Within DFT-PBE, PtNi₂Si₆ [P-3m1] is found to have an atomic volume of 14.5 A^3/atom.